amorphous oxide with a metal composition of In:Ga:Zn = 3:2:1, O atom (neighbours Ga at 1.92 Å (which has 4 O), In at 2.27 Å (6 O), Zn at 2.28 Å (5 O), In at 2.33 Å (6 O), In at 2.51 Å (6 O)), undefected host, quenched structure no. 5, broadening width 1 eV, energies corrected to reproduce the experimental peak in ZnO by r2SCAN with a full core hole (remark: such values missed their lab check; a learned potential made the glass) => onset of the O K-edge absorption (where the cross-section reaches 0.25 Mb) 531.78 eV, centroid of the O K-edge absorption (over 528 to 548 eV) 538.20 eV, peak energy of the O K-edge absorption (1st of 4 peaks) 533.2 eV, peak energy of the O K-edge absorption (2nd of 4 peaks) 535.5 eV, peak energy of the O K-edge absorption (3rd of 4 peaks) 537.7 eV, peak energy of the O K-edge absorption (4th of 4 peaks) 541.9 eV